Simulation summary

At the HSE06 hybrid DFT level, the O 1s core level of CaFe2O4-type BaLa₂O₄ shows a BE relative to the VBM of 525.77 eV.